- AlBP$_2$ in R3m, no. 160, in the unit cell of AlBAs$_2$: HSE06 calculated lowest direct bandgap 1.943 eV
- Ba4SbI5 in Immm: PET-OMAD-S (machine-learned potential) K$_0$ 17 GPa
- Rb$_2$AgF$_5$ in P4/mmm, no. 123, ε_[100] = -1.5%, uniaxial: HSE06 (remark: doubtful) calculated band-gap energy 0.47 eV
- MgCdZn2O4 in I-42m: r2SCAN enthalpy of formation -1.83 eV/atom
- Mg$_3$CdZn$_3$O$_7$ in R3m, no. 160: MS1 calculated lowest direct bandgap 0.899 eV
- Ga2Si2S7 in C2/m: PBEsol m$_e$* 0.66 m0
- YCuO$_3$ in R$\bar{3}$c, no. 167: HSE12s atomic volume 10.5 Å3/atom
- Na$_4$LiI$_5$ in R$\bar{3}$m, no. 166: r2SCAN m$_h$* (harmonic average over directions) 0.870 m0
- Sc$_2$FeVO$_6$ in R3, no. 146, -2.4% (0001) biaxial strain: r2SCAN (remark: doubtful) near-Fermi-level density of states (DOS, window half-width ≈ 0.2 eV) 0.565 states/eV per atom, spin polarization near the Fermi level -2.75 %, strain energy E$_s$ 15.49 meV/atom, avg. in-plane stress (+ = tension) -9.402 GPa
- In$_3$Ga$_2$P$_5$ in I$\bar{4}$m2, no. 119: r2SCAN atomic volume 23.4 Å3/atom
- wolframite-type scandium orthotantalate: MACE-MPA-0 (machine-learned potential) atomic volume 12.0 Å3/atom
- CuAgPtNiAl$_4$ in Pmmm, no. 47: HSE12s atomic volume 13.7 Å3/atom